{"formula": "Ni9Ga2Al", "sg": "P4/mmm", "xc": "r2SCAN+SOC", "magnetic anisotropy constant [MJ/m³]": -0.0060, "magnetic anisotropy energy [meV per magnetic atom]": -0.0005, "spin magnetisation [T]": 0.25}
{"formula": "Nb4ZnC2S", "sg": "P-6m2", "xc": "r2SCAN", "mean Bader charge (Nb) [e]": 1.42, "mean Bader charge (Zn) [e]": -0.65, "mean Bader charge (C) [e]": -1.89, "mean Bader charge (S) [e]": -1.26}
{"formula": "Sc5Ni2Bi", "sg": "I4/mcm", "xc": "r2SCAN", "plasma frequency [eV]": 1.66, "rms Fermi velocity [×10⁵ m/s]": 1.58, "resistivity times mean free path [×10⁻¹⁶ Ω m²]": 31.5, "lowest plasma frequency [eV]": 1.64, "highest plasma frequency [eV]": 1.66, "resistivity times mean free path along best axis [×10⁻¹⁶ Ω m²]": 29.8}
{"formula": "Nb2Ni9Al", "sg": "P4/mmm", "xc": "r2SCAN", "reflectance (450 nm) [%]": 62, "reflectance (550 nm) [%]": 63, "reflectance (633 nm) [%]": 63, "reflectance (650 nm) [%]": 63}